Computed values

silica (P1, #1), substitutional germanium on the silicon site (Ge(Si)) (site 1 of 4), 1 of 8 replaced; DFT-PBEsol; cell parameter a 4.954 Å; cell length b 7.165 Å; cell length c 7.085 Å; ⟨dNN⟩ (dopant site, 4-fold coordination) 1.745 Å; lattice volume change on a per-atom basis 1.128 %
hafnium, (10-10)-oriented film, ca. 11 Å thick; DFT-PBE; cell parameter a 3.201 Å; cell length b 5.054 Å; average nearest-neighbor distance 3.102 Å; out-of-plane distance between the outermost atoms 9.077 Å
TbAuCu4 (F-43m), Hf substituting for Tb, 1 in 4; DFT-PBE; cell parameter a 7.108 Å; ⟨dNN⟩ (dopant site, 16-fold coordination) 2.930 Å; lattice volume change on a per-atom basis -2.027 %
Ga4P2AsSb (P3m1), Hg substituting for Ga (next to 1 As and 3 P), 6.25% Hg; DFT-PBE; cell parameter a 4.044 Å; cell length c 13.50 Å; ⟨dNN⟩ (dopant site, 4-fold coordination) 2.566 Å; lattice volume change on a per-atom basis 0.797 %
ordered In0.5Ga0.5Sb (P3m1, #156); DFT-PBE; cell parameter a 4.533 Å; cell length c 7.476 Å; theoretical density 5.343 g/cm3; average nearest-neighbor distance 2.745 Å; minimum atomic pair distance r_min 2.704 Å
Hg3SeTe2 (P3m1, #156), substitutional bismuth on the selenium site (Bi(Se)), 1 of 4 replaced; DFT (LDA); cell parameter a 4.507 Å; cell length c 11.03 Å; ⟨dNN⟩ (dopant site, 4-fold coordination) 2.785 Å; lattice volume change on a per-atom basis 1.776 %
ordered In0.25Ga0.25Al0.5N (P-42m, #111), substitutional tin on the indium site (Sn(In)), 1 of 4 replaced; DFT-PBE; cell parameter a 4.613 Å; cell length c 4.606 Å; ⟨dNN⟩ (dopant site, 4-fold coordination) 2.094 Å; lattice volume change on a per-atom basis 0.927 %
aluminum antimonide (P3m1, #156), substitutional lead on the aluminum site (Pb(Al)), 1 of 18 replaced; DFT-PBEsol; cell parameter a 4.379 Å; cell length c 7.187 Å; ⟨dNN⟩ (dopant site, 4-fold coordination) 2.932 Å; lattice volume change on a per-atom basis 1.771 %
lithium iron arsenide (P4/nmm, #129), substitutional tin on the arsenic site (Sn(As)), 1 of 8 replaced; DFT-PBE; cell parameter a 3.694 Å; cell length c 6.520 Å; ⟨dNN⟩ (dopant site, 4-fold coordination) 2.610 Å; lattice volume change on a per-atom basis 1.690 %
rock-salt scandium nitride (Fm-3m, #225); DFT-PBEsol; cell parameter a 4.466 Å; theoretical density 4.397 g/cm3; average nearest-neighbor distance 2.233 Å; avg. distance from Sc to its 6 NNs 2.233 Å; vs measured: a = 4.505 Å (NaCl type), density 4.21 g/cm³ (cubic, theoretical (fully dense) density)
Ti4C3N (Pm-3m, #221); DFT-PBEsol; cell parameter a 4.271 Å
CoAuSi2 (Pmn21), Cu substituting for Au, 25% Cu; DFT-PBEsol; cell parameter a 3.457 Å; cell length b 5.342 Å; cell length c 5.794 Å; ⟨dNN⟩ (dopant site, 10-fold coordination) 2.529 Å; lattice volume change on a per-atom basis -3.166 %